Calculated properties

PtRb2Br2F4 [I4/mmm, No. 139]; r2SCAN meta-GGA; average electron effective mass 0.48 mₑ
AlSc2Si2 [C2/m, No. 12]; r2SCAN meta-GGA; interband part of Im ε(ω) at a photon energy of 3 eV 15; interband part of Im ε(ω) at a photon energy of 5 eV 12